First-principles data

harmonic transition-state theory on optB88-vdW//rev-vdW-DF2 run on surface reaction H2O(ads) → OH(ads) + H(ads) on Al/Ni-terminated NiAl(110) initially covered with 10.7 O adatoms per nm², A = 0.94 nm² (remark: the same calculation in rev-vdW-DF2 missed its lab check on clean surfaces' barriers; the surface itself rearranges; the barrier may be too high, as the path starts above the reactants' lowest state) finished: log10 of the forward rate constant in s⁻¹ (200 °C) = 2.5, log10 of the forward rate constant in s⁻¹ (300 °C) = 4.3, log10 of the forward rate constant in s⁻¹ (400 °C) = 5.6